According to BEEF-vdW, Ru₃TiAl₂ (P3̄m1, No. 164) has a volume of 14.0 Å³/atom. According to AM05, Ag2Ga2S3Te (C2) has a calculated band gap of 0.79 eV. According to PBEsol, PdNiSi₂ (Pmn2₁, No. 31) has a resistivity at 300 K of 13.0 μΩ cm. According to PBEsol, CuTaO₃ (C2/m, No. 12) has a static dielectric constant of 13.4.